CoSi₂ in Fm-3m, cobalt-site gallium (Ga_Co) by LAK + defect scattering theory (remark: not checked against measurements) => Δρ_0/c in the dilute limit 3.96 μΩ cm per at.%
clean (110) surface of molybdenum, bis(diethylamino)silane adsorbed on a full inhibitor layer of butanethiol (bound by BuSH → C4H9S* + ½ H2; 5.9 per nm²), less one molecule per cell,, supercell area 1.54 nm², p_gas = 10 Pa by transition-state theory on rev-vdW-DF2//r2SCAN+rVV10 (remark: not checked against measurements; with estimated vibrations) => log10(θ) at adsorption-desorption equilibrium for the intact molecule, 250 °C, reactions ignored -10.9
gaseous Sb(SiMe3)⁻, anion of: (trimethylsilyl)antimony by ωB97M-V//ωB97X-D3(BJ) => ground-state 2S + 1 value 2
gaseous Si(GeH3)F3⁻, doublet, anion of: trifluoro(germyl)silane by ωB97X-D3(BJ) => zero-point vibrational energy 0.811 eV, lowest harmonic wavenumber ν̃_min 106 1/cm, highest harmonic frequency 2031 1/cm